First-principles data

With DD-PBE0 on HSE06 geometries, we obtain for P(N)-F(N) in alpha-GaN (charge +1, spin 1/2, about C1 symmetry, nucleus: Ga with 3 N at 1.94 Å and 1 P at 2.25 Å, 3.6 Å from the atom with the most spin) (remark: this charge is never the stable one) a quadrupole coupling eQVzz/h of ⁶⁹Ga of 5.19 MHz and a net spin on the atom (in its Voronoi cell) of 0.009 electrons.
Calculations on Ge on Ga's site next to interstitial O in β-Ga2O3 in C2/m (charge 0, spin 1/2, on the Ga site with 4 O at a mean 1.84 Å, about C1 symmetry, nucleus: Ga with 6 O at 1.93 to 2.07 Å, 2.89 Å from the atom with the most spin) with PBEsol on HSE06 geometries (remark: this charge is never the stable one) yield a quadrupole coupling eQVzz/h of ⁶⁹Ga of -11.3 MHz and a net spin on the atom (in its Voronoi cell) of -0.003 electrons.